RhLaBa2O6 in Fm-3m, no. 225, (110) facet, 9.0 Å thick layer; DFT (r2SCAN); DOS within ~0.2 eV of EF: 0.235 states/eV per atom; spin polarisation in the vicinity of the Fermi level: -99.93 %; maximum atom-resolved spin moment: 1.062 Bohr magnetons
MgRa2F6 in I4/mmm, no. 139, neutral F vacancy (VF) (2-fold site), supercell size: 45 atoms; DFT (r2SCAN); mean outward relaxation of the nearest neighbours around the defect: 0.081 Å; largest host-atom relaxation distance: 0.081 Å
platinum(IV) selenide (PtSe2), Cl substituting for Se (ClSe) in a sheet, Cl doping level: 7.14%; optPBE-vdW; calculated largest Eg near the Fermi energy: 1.157 eV; calculated energy of the lowest unoccupied state relative to the highest occupied state: 0.000 eV
Mo2WNb3 in Cm, no. 8, (010) facet, 9.6 Å thick layer; HISS (remark: doubtful: it includes the strain energy of another functional's geometry); E_surf: 3.55 J m⁻²
CdIn2O4 in I41/amd, Cr substituting for Cd, 1 in 4; DFT (PBEsol) (remark: doubtful: the moment doesn't fit the electron count, so bands are partly filled on this k-mesh); total magnetization of the cell: 3.482 Bohr magnetons; maximum atom-resolved spin moment: 2.738 Bohr magnetons
Zn3AuCa in Cmcm, no. 63; SevenNet-0 (machine-learned potential); Hill-averaged shear modulus GH: 9.74 GPa; Hill-averaged Young's modulus: 27.70 GPa; isotropic Poisson ratio (VRH): 0.422; polycrystalline longitudinal sound velocity: 3.136 km/s; vt (polycrystal): 1.155 km/s; θD from the mean sound velocity: 144.5 K
Y2Mg3Ge2 in P-1; hybrid DFT (HSE06); calculated band gap: 0.00 eV
Ce2Br5 in P21/m, no. 11, (001) facet, 13.4 Å thick layer; PBEsol+SOC; electron work function: 4.05 eV
Sr2Ir4SnSb3 in P-4m2, neutral Sb-on-Ir antisite (site 3 of 3), 30-atom cell, from the pure elements; DFT (PBEsol); formation enthalpy: 1.52 eV
GaAlSe3 in Cmc21, sheet, 3 layers; HISS+SOC; E_vac − E_CBM: 3.82 eV
BiIn2SbTe4 in P2/m, no. 10, neutral Bi vacancy (VBi), 32-atom supercell, elemental reference states; SOGGA (remark: doubtful); formation enthalpy: 0.38 eV
ordered Cd0.2Zn0.8S0.4Te0.6 in R3m, no. 160, (11-20) facet, 6.2 Å thick layer; HISS+SOC (remark: doubtful: it includes the strain energy of another functional's geometry); E_surf: 0.33 J m⁻²
NiNaAsO4 in R-3, no. 148, Sn substituting for As (SnAs), substitution level 1/6; DFT (PBEsol); total magnetization of the cell: 11 Bohr magnetons; maximum atom-resolved spin moment: 1.528 Bohr magnetons
MgCuAgGeO4 in I-4; rSCAN (remark: doubtful: it includes the strain energy of another functional's geometry); heat of formation: -1.51 eV per atom
ordered Sr0.5Ca0.5PdP in Pmm2, no. 25; DFT (PBEsol); volume: 20.4 Å3/atom
MoTa7 in P2/m, no. 10; DFT (r2SCAN); lattice constant a: 2.870 Å; lattice parameter b: 9.242 Å; length of lattice vector c: 5.427 Å
TaCrCa2O6 in C2/m, no. 12, Ni substituting for Cr (NiCr), substitution level 1/4; r²SCAN+rVV10 (remark: not the ground state); total magnetization of the cell: 10 Bohr magnetons; maximum atom-resolved spin moment: 2.383 Bohr magnetons
bismuth selenide bromide (BiSeBr), Sb substituting for Se (SbSe) in a sheet, substitution level 1/12; DFT (r2SCAN); total magnetization of the cell: 1 Bohr magnetons; maximum atom-resolved spin moment: 0.263 Bohr magnetons
ordered K2.5Rb0.5AuBr2 in C2, no. 5; DFT (r2SCAN) (remark: doubtful); directionally averaged hole effective mass (harmonic mean): 2.714 m_e
Pt3Rh in R-3m, no. 166, (11-20) facet, 4.1 Å thick layer; vdW-DF-cx; DOS within ~0.2 eV of EF: 2.517 states/eV per atom
Ni2Co7Ir in C2/m, no. 12, (100) facet, 6.2 Å thick layer; DFT (r2SCAN) (remark: doubtful: it includes the strain energy of another functional's geometry); E_surf: 2.55 J m⁻²
ZnY2Si in C2/m, no. 12; vdW-DF3-opt1; volume: 21.2 Å3/atom
Hf2Ti3C4 in C2/m, B substituting for C (next to 1 Hf and 5 Ti), 1 in 12; DFT (PBEsol); DOS within ~0.4 eV of EF: 0.293 states/eV per atom
GaAgSTe in Cc, no. 9, (010) facet, 8.4 Å thick layer; hybrid DFT (HSE06); E_surf: 0.28 J m⁻²